Computed values

When O3ScY in #185 is calculated with r²SCAN, the bulk modulus B0 is 162 GPa.
When CHf4N3 in #186 is calculated with r²SCAN, the bulk modulus B0 is 268 GPa.
When B4MoRe3 in #164 is calculated with r²SCAN, the bulk modulus B0 is 341 GPa.
We ran r2SCAN+D4 on As3Mo2S3SeSi3 in #174 and found that its bulk modulus B0 is 41 GPa.
When CaO4V2 in #4 is calculated with r2SCAN+U, the bulk modulus B0 is 126 GPa.
We ran r2SCAN+rVV10 on As2Se3 in #5 and found that its bulk modulus B0 is 19 GPa. Experiment gives As2Se3 (amorphous) a bulk modulus of 14 GPa (adiabatic).
We ran r2SCAN+U on Cr2Ti2O7 in P-1 and found that its bulk modulus B0 is 196 GPa.
When Ca3Lu2Si3O12 in Ia-3d is calculated with r²SCAN, the bulk modulus B0 is 134 GPa.
When B2GeO12Sc2Zr2 in #5 is calculated with r²SCAN, the bulk modulus B0 is 197 GPa.
We ran r²SCAN on Al2BaGa2Se7 in #31 and found that its bulk modulus B0 is 28 GPa.
We ran r2SCAN+rVV10 on BBr3Mo8S16 in #147 and found that its bulk modulus B0 is 43 GPa.
When Ga2MgN4Sn in #121 is calculated with r²SCAN, the bulk modulus B0 is 163 GPa.
We ran r2SCAN+U on GeO4V2 in #227 and found that its bulk modulus B0 is 190 GPa.
We ran r²SCAN on Ni2Pt3 in #12 and found that its bulk modulus B0 is 235 GPa.
We ran r2SCAN+rVV10 on HgCd3S4 in P-43m and found that its bulk modulus B0 is 63 GPa.
We ran r2SCAN+rVV10 on Cs2NiSe16 in #117 and found that its bulk modulus B0 is 21 GPa.
When LiNi7O8 in #65 is calculated with r²SCAN, the bulk modulus B0 is 198 GPa.
When O6PdSn2 in #136 is calculated with r²SCAN, the bulk modulus B0 is 213 GPa.
We ran r2SCAN+rVV10 on AgAl2Ga in #166 and found that its bulk modulus B0 is 91 GPa.
We ran r²SCAN on N2Sr2Y in #164 and found that its bulk modulus B0 is 48 GPa.
When Nb3O16Sc4Ta in #25 is calculated with r²SCAN, the bulk modulus B0 is 205 GPa.
We ran r²SCAN on Cs2O3Se in #164 and found that its bulk modulus B0 is 22 GPa.
When CaO6Ta2 in #162 is calculated with r²SCAN, the bulk modulus B0 is 115 GPa.
We ran r2SCAN+D4 on GeTe2 in #164 and found that its bulk modulus B0 is 58 GPa.
When GePS in #62 is calculated with r²SCAN, the bulk modulus B0 is 35 GPa.
When Al9Bi2CaSb7Te in #160 is calculated with r²SCAN, the bulk modulus B0 is 50 GPa.
We ran r2SCAN+rVV10 on CdHg2S4Zn in #111 and found that its bulk modulus B0 is 67 GPa.
When B8Ta3V in #191 is calculated with r²SCAN, the bulk modulus B0 is 290 GPa.
We ran r2SCAN+rVV10 on Mg11HgAs8 in C2 and found that its bulk modulus B0 is 55 GPa.
We ran r2SCAN+rVV10 on NbSe3Tl in #14 and found that its bulk modulus B0 is 35 GPa.
When IrO2 in Pbcn is calculated with GGA-PBEsol, the bulk modulus B0 is 265 GPa.
We ran r²SCAN on Ti2O in Pbcn and found that its bulk modulus B0 is 199 GPa.